DFT results

## AgSbS2 (Pmmm, orthorhombic)
GGA-PBEsol results
lattice constant a: 3.508 Å
lattice constant b: 3.754 Å
lattice constant c: 7.206 Å
density: 5.139 g/cm³
mean distance to the nearest neighbour: 2.494 Å
shortest distance from Sb to its first shell of neighbours: 2.687 Å
measured: AgSbS2 (phase not stated): density 5.2 g/cm³

## FeW (Cmmm, orthorhombic)
GGA-PBEsol results
density: 14.84 g/cm³
mean distance to the nearest neighbour: 2.579 Å
lattice constant a: 3.136 Å
lattice constant b: 4.178 Å
lattice constant c: 4.096 Å
mean distance from the W site to its 14 nearest neighbours: 2.767 Å